Simulation summary

| Crystal | System | Theory | Remark | Transition-state Si–C distance (reacting atoms) [Å] | Transition-state Mo–O distance (reacting atoms) [Å] | Transition-state Si–O distance (reacting atoms) [Å] | Shortest of 5 reacting Mo–C distances in the TS geometry [Å] | Longest of the 5 reacting Mo–C distances at the transition state [Å] |
|---|---|---|---|---|---|---|---|---|
| OH-terminated amorphous SiO₂ (4.1 OH nm⁻²) | reaction O-[C3H9Si]* + Mo(MeCp)(CO)2(NO) → O-Mo(CO)2(NO)* + [C3H9Si]MeCp (Mo(MeCp)(CO)2(NO) = dicarbonyl(methylcyclopentadienyl)(nitrosyl)molybdenum) at a full inhibitor layer of (dimethylamino)trimethylsilane (bound by SiMe3(NMe2) + H* → SiC3H9* + C2H7N; 2.8 per nm²), less one molecule per cell,, 1.45 nm² periodic slab model | r²SCAN+rVV10 | an unconfirmed saddle; one patch of a glass that a learned potential made; the slab has a lower form | 2.27 | 2.51 | 1.90 | 2.41 | 2.62 |